Crystal & Symmetry & Case & Theory & Remark & Result \\
\hline
Ru$_2$NiPtGeSi$_3$ & Pm & superlattice with 1/1 periodicity & revPBE & doubtful: it includes the strain energy of another functional's geometry & ΔH$_f$ -0.51 eV per atom \\
WS2 & - & sheet, two layers, turned 180°, S over W & PW91 & - & ionization energy 5.32 eV \\
FeCoNi & Pmc2$_1$ & superlattice with 2/2 periodicity & PBE & - & ΔH$_f$ 0.03 eV per atom \\
BaNiPdAs$_2$ & P2$_1$/m & superlattice with 1/1 periodicity & PBEsol & - & crystallographic density D$_x$ 7.325 g/cm³; mean nearest-neighbour distance 2.586 Å; lattice parameter along the a axis 4.273 Å; lattice parameter b 4.220 Å; unit-cell parameter c 11.37 Å; β (conventional cell) 90.25 ° \\
BiSbSe$_2$Te & - & 2D sheet, double layer, interlayer rotation 180°, Se at the Te top site & PBE+D3(BJ) & - & binding energy per unit area between the two layers 0.389 J/m² \\
SnBiSbTe4 & - & sheet, two layers, parallel, Te over Bi & PW91 & doubtful & ionization energy 4.70 eV \\
half-Heusler MgCuSb & F$\bar{4}$3m & - & r2SCAN & - & DOS near E$_F$ (about ±0.4 eV) 0.111 states/eV per atom \\
Cd4S2TeSe & Pm & 2 + 2 superlattice & PBEsol & - & mean bond length at the Se site for 4-fold coordination 2.628 Å; mean bond length at the Te site for 4-fold coordination 2.762 Å \\